Simulation summary

Na3AsSe4 (I-43m) by r²SCAN+rVV10 → formation energy -0.84 eV/atom
La6PdGa2 (P-62m) by DFT-r2SCAN → formation energy -0.50 eV/atom
triclinic C$_{20}$H$_{14}$Co (P-1, no. 2) by r²SCAN+rVV10 → formation energy 0.07 eV/atom
hexagonal InLaPtRh (P-6m2, no. 187) by DFT-r2SCAN → formation energy -0.84 eV/atom